## clean W(110) surface versus an a-SiO2 surface with 4.1 OH groups per nm², initial uptake of (cyclopentadienyl)tris(dimethylamido)hafnium after the inhibitor hexafluoroacetylacetone (enol) (100 Pa; a full layer wherever it stays), p_precursor = 10 Pa
transition-state theory on optB88-vdW//r²SCAN+rVV10 (no better than guessing on published processes) results
remark: r2SCAN+rVV10 missed its lab check on sticking probabilities; first steps on ideal surfaces, not a film's selectivity; one patch of a glass that a learned potential made; the slab has a lower form; this approach missed its lab check on selectivity; uptake on W(110) is rough
log10 of the relative uptake rate on W(110) versus SiO2 at 150 °C: -3.1
log10 of the relative uptake rate on W(110) versus SiO2 at 250 °C: -4.6
log10 of the relative uptake rate on W(110) versus SiO2 at 350 °C: -5.6

## outward diffusion of C at the Si-terminated NbSi2(10-12) surface, 1.0 C atoms/nm², from its most stable site up to 2.15 Å deep to that on the surface
BEEF-vdW + harmonic transition-state theory on rescaled rev-vdW-DF2 geometries and vibrations results
remark: not checked against measurements; a host atom moved far off its site
lg(k/s⁻¹) at 200 °C: 6.6
lg(k/s⁻¹) at 300 °C: 7.7
lg(k/s⁻¹) at 400 °C: 8.5

## a-InGaZnO (In:Ga:Zn = 1:3:2), O atom (of those within 4 Å) whose 1s level changes most at interstitial H (charge -1)
r²SCAN ΔSCF results
remark: not checked against measurements; a learned potential made the glass; some sites aren't minima in HSE06; some sites include a lasting rearrangement of the glass; most sites probably have a lower form
1-standard-deviation spread of the O 1s XPS chemical shift over 20 sites: 0.40 eV

## MgF2 surface with (110) orientation, reaction Mg* + F* + HBr(g) → MgBr* + HF(g) at a top Mg atom (originally bonded to 5 F), lateral cell area of 1.58 nm²
r²SCAN+rVV10 results
remark: not checked against measurements; a state may be metastable
ligand uptake energy (negative = exothermic): 0.97 eV

## bare TiN(100) slab, reaction [CO2]H* + RuO4 → [CO2]ORuO2(OH)* at a full inhibitor layer of HCOOH (bound by HCOOH → CHO2* + ½ H2; 5.6 per nm²), 10 Pa gas pressure, 1.78 nm² cell
transition-state theory on optB88-vdW//r²SCAN+rVV10 results
remark: not checked against measurements; its electronic state is in doubt; the adsorbed precursor is ionized, so this holds only at about one per cell; with estimated vibrations
Arrhenius activation energy of the surface reaction starting from the adsorbed state at 250 °C: 0.57 eV
base-10 logarithm of the unimolecular rate constant from the adsorbed state in s⁻¹ at 250 °C: 5.3

## pristine W(110), Mo(CO)6 adsorbed on a full inhibitor layer of N,N-dimethylaniline (bound by PhNMe2 → C8H10N* + ½ H2; 2.0 per nm²), less one molecule per cell,, lateral cell area: 1.48 nm²
transition-state theory on rev-vdW-DF2//r²SCAN+rVV10 results
remark: not checked against measurements; the adsorbed molecule has taken so much charge that it has all but reacted; with estimated vibrations
kB T² d ln k_des/dT for molecular desorption at 250 °C: 4.75 eV
log10(k_des/s⁻¹) for molecular desorption at 150 °C: -37.0
log10(k_des/s⁻¹) for molecular desorption at 250 °C: -26.2
log10(k_des/s⁻¹) for molecular desorption at 350 °C: -18.9

## gaseous PtBr, name: platinum monobromide
binary-encounter-Bethe (BEB) theory on Hartree-Fock orbitals with an ωB97M-V threshold results
remark: not checked against measurements; its ionization threshold is unsure; Hartree-Fock's electronic state may differ from DFT's
peak total electron-impact ionisation cross-section: 10.8 Å²
electron energy E_max at peak ionization cross section: 65 eV

## rhombohedral TiBaO3, Al interstitial
r2SCAN results
Q_Bader(Al), q = +3: 2.54 e

## gas-phase reaction Cu(guan) → Cu + guan, guan: N,N'-diisopropyl-2-dimethylamidoguanidinato
ωB97M-V//PBE0-D3(BJ) results
remark: not checked against measurements
bond dissociation energy at 298 K (as an enthalpy): 264.2 kJ/mol
G(products) − G(reactants) at 298 K and 1 bar: 223 kJ/mol
G(products) − G(reactants) at 500 K and 1 bar: 194 kJ/mol
G(products) − G(reactants) at 700 K and 1 bar: 166 kJ/mol

## Al (space group Fm-3m, No. 225), Ta_Al at the unstable stacking fault along the 1/6[11-2] slip path on (111)
PBEsol on r²SCAN geometries results
remark: not checked against measurements; the reference site may not be converged
segregation energy at the site closest to the fault plane (negative = bound): 0.051 eV

## theta-Al2O3, Hf-on-Al substitution, most favourable atomic arrangement for each defect charge
DD-r²SCAN results
remark: the supercell may bias an open shell's anisotropy; not checked against measurements
dE_f/dε for biaxial strain in the (001) plane, tension positive, q = 0: -310 meV/%
strain derivative of the defect formation energy under uniaxial tension along [100], charge state 0: -76 meV/%

## amorphous Ga-Zn oxide (Ga:Zn = 1:1), Zn atom (bonded to 4 O; 3.03 Å from the defect) at an O vacancy holding one H (charge -1; as H on metal; the missing O was bonded to 1 Ga and 3 Zn; nearest metals Ga at 1.5 Å, Zn at 1.7 Å, Zn at 1.8 Å, Zn at 2.0 Å and Ga at 3.3 Å)
HSE06 on r²SCAN geometries results
remark: such values missed their lab check; a learned potential made the glass; metals trap two of the electrons, and in HSE06 such forms are almost never as stable as charge +1; the sign means little, as η is near 1
⁶⁷Zn quadrupolar coupling constant C_Q: -24.0 MHz